## PtFeO2, (11-20) film, ~8 Å thick, indexed on the ordered crystal's axes
HSE03 results
net moment: 0.54 μB/atom

## hafnium germanate(110) surface [No. 141], d_slab = 11.8 Å
hybrid DFT (HSE06) results
calculated smallest direct gap: 5.383 eV

## chalcopyrite CdGeP2 [I-42d], Ca substituting for Cd, 1 in 8
DD-r²SCANH results
calculated widest gap near the Fermi level: 1.627 eV
calculated gap between filled and empty levels: 1.627 eV
measured: undoped CdGeP2 (chalcopyrite, I-42d): band gap = 1.72 eV

## Al7P2As3Sb2 [No. 160], neutral Al monovacancy (VAl) (site 4 of 7), 56-site supercell
RS-DDH results
remark: doubtful: the moment doesn't fit the electron count, so bands are partly filled on this k-mesh
calculated widest gap near the Fermi level: 0.227 eV
calculated gap between filled and empty levels: 0.000 eV
net spin moment of the cell: 2 μB
largest spin moment on one atom: 0.256 μB

## trirutile zinc tantalate
DFT (PBEsol) results
bulk modulus: 202 GPa

## Nb2W3Mo2 [R-3m], neutral Nb vacancy, 28-atom cell
hybrid DFT (HSE06) results
density of states within about 0.4 eV of the Fermi level: 0.455 states/eV per atom

## Sc2In2S(11-20) surface [No. 166], d_slab = 5.2 Å
DFT (PBEsol) results
work function: 3.63 eV

## Nb2CrRuN2 [No. 99], neutral Ru-on-Cr antisite defect (RuCr), 24-site supercell
DFT (r2SCAN) results
mean outward shift of the defect site's first shell of neighbours: 0.044 Å
largest shift of a host atom: 0.092 Å

## δ-Pd2Al3 [P-3m1], Pb substituting for Pd, 5.56% Pb
r²SCAN+rVV10+SOC results
density of states within about 0.4 eV of the Fermi level: 0.202 states/eV per atom

## Ir4RhAl5(110) surface [No. 123], d_slab = 6.3 Å
PET-OMat-S (machine-learned potential) results
surface energy: 1.87 J/m2

## TlSe-type In0.5Ga0.5Te, I replacing Te (ITe), 1 out of 16
DFT (r2SCAN) results
lattice constant a: 8.653 Å
lattice constant c: 6.730 Å
mean distance from the doped site to its 2 nearest neighbours: 2.789 Å
change in volume per atom: 1.722 %

## Cs3CdBr5 [No. 140], neutral Cs monovacancy (VCs) (11-fold site), 36-site supercell
DFT (r2SCAN) results
mean outward shift of the defect site's first shell of neighbours: 0.044 Å
largest shift of a host atom: 0.283 Å